Computed values

We ran SevenNet-l3i5 (machine-learned potential) on NbZrHfSb (space group I4/mmm, no. 139) and found that its shear modulus (Hill average) is 14.47 GPa, its Young's modulus (Hill average) is 41.66 GPa, its elastic constant C11 is 145.2 GPa, its elastic constant C12 is 105.8 GPa, its elastic constant C13 is 98.75 GPa and its elastic constant C33 is 134.3 GPa.

When Ag$_{8}$Ge (space group I4/mmm, no. 139) is calculated with HSE06 hybrid DFT, the density of states within about 0.2 eV of the Fermi level is 0.204 states/eV per atom.

When ordered Hf$_{0.25}$Zr$_{0.25}$Ti$_{0.5}$N (space group R3m, no. 160) (under 6 GPa) is calculated with r2SCAN meta-GGA, the lattice constant a is 3.096 Å, the lattice constant c is 30.27 Å, the density is 8.358 g/cm³, the mean distance to the nearest neighbour is 2.169 Å, the shortest distance from Ti to its first shell of neighbours is 2.132 Å and the longest distance from Ti to its first shell of neighbours is 2.171 Å.

When ordered Ta$_{1.5}$Nb$_{0.5}$Mo (space group I4/mmm, no. 139) (ε$_{biax}$ = +0.5% in the (001) plane) is calculated with r2SCAN meta-GGA, the volume is 17.2 Å³ per atom.

When Pt$_{4}$Cr (space group P-1, no. 2) is calculated with MACE-MPA-0 (machine-learned potential), the energy of formation is -0.16 eV per atom.

Experiment gives VB (Cmcm) at ambient pressure a density of 5.6 g/cm³ (specific gravity). We ran DFT (PBEsol) on VB (space group I4$_{1}$/amd, no. 141) (under 10 GPa) and found that its lattice constant a is 2.945 Å, its lattice constant c is 15.83 Å, its density is 5.978 g/cm³, its mean distance to the nearest neighbour is 1.984 Å and its mean distance from the V site to its 7 nearest neighbours is 2.215 Å.

We ran HSE06 hybrid DFT on ordered AgIn$_{0.5}$Ga$_{0.5}$S$_{2}$ (space group I-42m, no. 121) and found that its calculated smallest direct gap is 1.558 eV and its median energy of the optical transitions is 6.683 eV.

We ran WC on IrLaMgGe$_{2}$ (space group I-4m2, no. 119) and found that its calculated band gap is 0.00 eV.

When Hf4MgN2S (space group P-6m2) is calculated with MS0, the energy of formation is -1.22 eV per atom.

When Sc4FeZn (space group P4/mmm) (on the lattice of Ti4FeZn) is calculated with HSE06 hybrid DFT, the calculated band gap is 0.00 eV.

We ran MVS on V$_{2}$NbTiN$_{4}$ (space group P4/mmm, no. 123) (ε$_{biax}$ = -2% in the (110) plane) and found that its density of states within about 0.2 eV of the Fermi level is 0.673 states/eV per atom.

When LiCsTeBr$_{4}$Cl$_{2}$ (space group C2, no. 5) is calculated with GW (G₀W₀@r2SCAN), the calculated smallest direct gap is 4.621 eV.

When BaVI4 (space group P2/m) is calculated with r2SCAN+D3(BJ), the shear modulus (Hill average) is 7.48 GPa, the Young's modulus (Hill average) is 19.06 GPa, the largest spin moment on one atom is 2.681 μB and the Poisson's ratio (Hill average) is 0.274.

We ran r2SCAN meta-GGA on Ga$_{16}$MgCa$_{3}$ (space group Pm, no. 6) (remark: doubtful: it includes the strain energy of another functional's geometry) and found that its energy of formation is -0.27 eV per atom.

Experiment gives unstrained ZnS (sphalerite, F-43m) a refractive index of 2.37 (at 589 nm, mineral). When 4H-ZnS (ε$_{biax}$ = -0.5% in the (11-20) plane) is calculated with GW (G₀W₀@r2SCAN), the onset of strong absorption (10 per μm) is 4.830 eV, the reflectance at 589 nm is 16.09 %, the refractive index at 589 nm is 2.340, the extinction coefficient at 589 nm is 0.000, the refractive index at 193 nm is 3.147 and the extinction coefficient at 193 nm is 1.211.

When TaNbCo3Cu (space group R3m) is calculated with r2SCAN meta-GGA (remark: doubtful: a missing or small moment may come from starting with too little spin, or none), the density of states within about 0.2 eV of the Fermi level is 1.065 states/eV per atom.

When ScTi4Tl5 (space group P4/mmm) is calculated with PET-OMat-S (machine-learned potential), the lowest optical phonon at the zone centre (negative if imaginary) is 34.07 cm⁻¹.

When Sc$_{4}$GeSe$_{3}$ (space group P2/c, no. 13) (ε$_{biax}$ = -1% in the (001) plane) is calculated with r2SCAN meta-GGA, the lattice constant a is 6.672 Å, the lattice constant b is 7.695 Å, the lattice constant c is 6.755 Å, the density is 4.961 g/cm³, the mean distance to the nearest neighbour is 2.678 Å and the shortest distance from Sc to its first shell of neighbours is 2.637 Å.

We ran PET-MAD-S 1.6 (machine-learned potential) on Nb$_{10}$Ge$_{7}$ (space group P-31m, no. 162) and found that its energy of formation is -0.52 eV per atom.

When Sr3MnN3 (space group P63/m) (spins ferromagnetic) is calculated with HSE06 hybrid DFT, the net moment is 0.29 μB per atom.

We ran r2SCAN meta-GGA on WSr$_{3}$O$_{6}$ (space group Fm-3m, no. 225) (under 3 GPa) and found that its calculated band gap is 3.27 eV.

When SnPb$_{2}$S$_{2}$Te (space group I4/mmm, no. 139) is calculated with DFT (PBEsol), the volume is 27.5 Å³ per atom.

Experimentally, CoFe3 (phase not stated) has a saturation moment per atom of 2.5 μB (approximate peak value of Fe-Co alloys near this composition). When CoFe$_{3}$ (space group P2/m, no. 10) is calculated with rev-vdW-DF2, the net moment is 2.29 μB per atom.

We ran DFT (PBEsol) on CuNiLa$_{2}$ (space group Fm-3m, no. 225) and found that its density of states within about 0.2 eV of the Fermi level is 0.993 states/eV per atom, its mean Fermi velocity is 3.688 10⁵ m/s and its energy relative to the P21/m structure is 78.07 meV/atom.